Q: What does r²SCAN give for Ir6MnW in P-6m2, No. 187?
A: The sizes of spin moments (with spin-orbit coupling, Mn) is 3.53 μB.